Crystal & Symmetry & Method & Formation enthalpy [eV/atom] \\
\hline
orthorhombic CsPbBr3 & - & revPBE & -1.32 \\
NdTe2 & P4/nmm & GGA-PBE & -1.26 \\